formula & symmetry & system & theory & result \\
\hline
Hg$_2$MgS$_3$ & Cmc2$_1$, no. 36 & - & r2SCAN+rVV10 & energy separation ΔE to the next valence band 0.00 eV \\
GaAuPd$_2$ & Fmmm, no. 69 & - & DFT-r2SCAN & N_4d(E$_F$) of Pd in states/(eV·Pd atom) 0.089; N_5d(E$_F$) of Au in states/(eV·Au atom) 0.044; N_4s(E$_F$) of Ga in states/(eV·Ga atom) 0.088; N_4p(E$_F$) of Ga in states/(eV·Ga atom) 0.15 \\
RuCs$_3$F$_7$ & P4/mbm, no. 127 & ruthenium-99 Mössbauer spectra & DFT-r2SCAN & Ru IS vs. Ru metal -0.32 mm/s; quadrupole coupling eQV_zz at the Ru site 1.99 mm/s; V$_{zz}$(Ru) 25.6 ×10²¹ V/m²; Ru quadrupolar asymmetry parameter η$_Q$ 0.05 \\
MnSc$_3$C$_4$ & Immm, no. 71 & - & DFT-r2SCAN & mean Bader charge on scandium atoms 1.65 e; mean Bader charge on manganese atoms 0.51 e; mean Bader charge on carbon atoms -1.37 e \\